Q: What does HSE06 on r2SCAN geometries give for an O atom (bonded to 2 In and 2 Zn; 3.26 Å from the defect) at an O vacancy holding one H (charge -1; as H on metal; the missing O was bonded to 3 In and 1 Zn; nearest metals Zn at 1.5 Å, Zn at 1.7 Å, Zn at 1.8 Å, Zn at 2.4 Å and Zn at 3.2 Å) in amorphous InGaZnO4 (remark: such values missed their lab check; a learned potential made the glass; metals trap two of the electrons, and in HSE06 such forms are almost never as stable as charge +1; includes a lasting rearrangement of the glass)?
A: The ¹⁷O quadrupole coupling C_Q (eQV_zz/h) is -3.37 MHz.